Crystal, Space group, Functional, Transverse elastic wave velocity in the polycrystal [km s⁻¹], θ_D from elastic constants [K]
ordered Hf₀.₅Zr₀.₅Sn₀.₅Ge₀.₅O₄, Pm, SevenNet-l3i5 (machine-learned potential), 3.687, 534.0
Ir₃Ni₂PtCu₃, P31m, PET-OMat-S (machine-learned potential), 2.498, 352.2
Mg₃ScAg₄, Im3̄m, DFT (PBE), 1.986, 248.2
Nb8FeCoSi2, P422, MACE-MPA-0 (machine-learned potential), 3.336, 438.9
Ga4AlP5, R3m, DFT (PBEsol), 3.691, 448.1
CoIr₃, Pm3̄m, DFT (PBEsol), 3.258, 456.3
ordered Ba₀.₅Ca₀.₅TaO₃, Fm3̄m, MACE-MPA-0 (machine-learned potential), 2.951, 413.3
Fe2RuCo3Ni6, Cm, MACE-MPA-0 (machine-learned potential), 3.119, 461.1
Hf₄Zr₂C₅N, Pm, PET-OMat-S (machine-learned potential), 3.990, 564.4
ordered Cd₀.₇₅Hg₀.₂₅Se₀.₂₅Te₀.₇₅, Cm, Stillinger-Weber (force field), 1.772, 185.1
Mg₂LiNi₃In₂, P4̄m2, SevenNet-l3i5 (machine-learned potential), 1.930, 261.2
ordered Mg₀.₇₅Zn₀.₂₅Se₀.₇₅Te₀.₂₅, P1, PET-OMat-S+D3(BJ) (machine-learned potential), 1.979, 221.9
V₂FeCoPd₆Ni₆, I4̄2m, MACE-MPA-0 (machine-learned potential), 2.953, 417.7
ordered InSb₀.₇₅As₀.₂₅, P4̄3m, PET-OMat-S (machine-learned potential), 1.859, 189.1
ordered BeZn₀.₅Cd₀.₅Se₁.₅Te₀.₅, Pmm2, DFT (PBE), 2.400, 280.1